Simulation summary

Crystal & Functional & Remark & Formation energy ΔE$_f$ with respect to gaseous CH$_4$ and H$_2$ [eV] \\
\hline
cyclo-CCCH$_2$CH$_2$CCCH$_2$CH adsorbed on Ir(100) & optB88-vdW//rev-vdW-DF2 & the same calculation in rev-vdW-DF2 missed its lab check & 6.56 \\